Formula, Space group, measured, Method, Remark, Formation energy from the elements [eV atom⁻¹]
PtTiSi, No. 216, -, rev-vdW-DF2, -, -0.94
RuFeBaO6, No. 149, -, LAK, -, -1.76
Co2Si, No. 194, "Co2Si (Co2Si type, orthorhombic, Pnma): formation enthalpy = -0.399 eV/atom", HSE06, -, 0.03
Nb3CN2, No. 38, -, rev-vdW-DF2, -, -1.03
Ga2Sc3YN6, No. 10, -, vdW-DF3-opt2, -, -1.36
MgHgZn2Se4, I-42m, -, r2SCAN, -, -0.84
Au3SbSe4, P-43m, -, SCAN, -, 0.12
Y4Sr3O9, No. 146, -, GAM, doubtful: it includes the strain energy of another functional's geometry, -2.82